Computed values

C13H14N2O2 (space group P-1) by r2SCAN+rVV10 -> energy offset between the first and second valence bands 0.33 eV
K6CaI8 (space group Fm-3m) by r2SCAN+rVV10 -> energy offset between the first and second valence bands 0.00 eV